{"compound": "Re₃B", "space_group": "#63", "system": "at p = 5 GPa", "method": "LAK", "electronic DOS in a window of about ±0.2 eV centered on the Fermi energy [states/eV per atom]": 0.511}
{"compound": "θ-CuGa₂", "method": "GGA-PBEsol", "electronic DOS in a window of about ±0.2 eV centered on the Fermi energy [states/eV per atom]": 0.261, "mean carrier speed at the Fermi energy [10⁵ m/s]": 10.69}
{"compound": "ZrAl", "space_group": "R-3m", "method": "GGA-PBE", "electronic DOS in a window of about ±0.2 eV centered on the Fermi energy [states/eV per atom]": 0.878, "mean carrier speed at the Fermi energy [10⁵ m/s]": 4.041}
{"compound": "VNbCSi", "space_group": "#160", "system": "-1.5% (0001) biaxial strain, out-of-plane dimension fixed", "method": "r2SCAN meta-GGA", "electronic DOS in a window of about ±0.2 eV centered on the Fermi energy [states/eV per atom]": 0.893, "mean carrier speed at the Fermi energy [10⁵ m/s]": 3.493}